First-principles data

We ran PBEsol at r²SCAN's lattice on the (Bi(Si)–N(i)) defect complex in diamond cubic elemental silicon (space group Fd-3m, no. 227) (charge +1, Cs symmetry, local vibrational mode: the 2nd highest of 3) and found that its harmonic wavenumber (64-site cell, one k-point) is 757 cm-1.

When the band of the bend of GeH bonded to three Ge (2 modes per cell) at the reacting site before the step Ge-H* + HfCl4 → Ge-HfCl3* + HCl on Ge(111) with a full monolayer of H in on-top sites (cell area 1.2 nm²) is calculated with GGA-PBEsol, the harmonic wavenumber (intensity-weighted mean) is 540 cm-1.

When the B(i) defect in m-hafnium dioxide (charge +1, C1 symmetry, local vibrational mode: the 2nd highest of 2, an asymmetric O-B-O stretch) is calculated with r²SCAN (remark: its lab check passed, but had no case like this), the harmonic wavenumber is 999 cm-1, the harmonic wavenumber (¹⁰B in place of ¹¹B at the defect's B) is 1032 cm-1 and the harmonic wavenumber (¹⁸O in place of ¹⁶O at an O 1.43 Å from the defect's B) is 987 cm-1.

When the band of the bend of NH bonded to Hf and Si (one mode per cell) at the reacting site after the step N-H* + Hf(NEtMe)4 → N-Hf(NEtMe)3* + HNEtMe on α-cristobalite SiO2(101) surface with 4.9 NH2/nm² (cell area 1.6 nm²) is calculated with GGA-PBEsol (remark: such values missed their lab check in r2SCAN+rVV10; one of several forms of this termination; the product may have lower forms), the harmonic wavenumber is 1010 cm-1.

When the band of the bend of GaH bonded to three N (mixed with the wag of H bonded to two Ga; 2 modes per cell) at the reacting site after the step H2(g) → H* + H* (at an adatom and the nearest rest atom (bare Ga and bare Ga)) on clean GaN(0001)-2×2 with Ga adatoms (cell area 1.0 nm²) is calculated with GGA-PBEsol (remark: the product may have lower forms; less sure, as it couples to atoms that were held), the harmonic wavenumber (intensity-weighted mean) is 545 cm-1.

We ran rev-vdW-DF2 on the band of the antisymmetric N-H stretch of weakly hydrogen-bonded NH2 bonded to Si (7 modes per cell) at the reacting site before the step N-H* + MoF6 → N-MoF5* + HF on β-Si3N4(0001) with 6.0 NH2 and 6.0 NH per nm² (1.5 nm² cell) (remark: such values missed their lab check in r2SCAN+rVV10) and found that its harmonic wavenumber (intensity-weighted mean) is 3491 cm-1.

When the band of the symmetric Si-C stretch of CH3 bonded to Si (mixed with the motion of the slab's own bonds; one mode per cell) at the reacting site after the step SiMe3(NMe2) → SiMe3* + NMe2* on clean α-Al2O3(0001) surface (cell area 1.4 nm²) is calculated with GGA-PBEsol (remark: such values missed their lab check in r2SCAN+rVV10; the product may have lower forms), the harmonic wavenumber is 643 cm-1.

We ran GGA-PBEsol on the band of the symmetric Si-H stretch of SiH2 bonded to two Si (one mode per cell) at the reacting site after the step Si2H6(g) → Si2H5* + H* (at the two atoms of one dimer (bare Si and bare Si)) on clean Si0.25Ge0.75(001)-2×1 (2.5 nm² cell) (remark: the product may have lower forms) and found that its harmonic wavenumber is 2104 cm-1.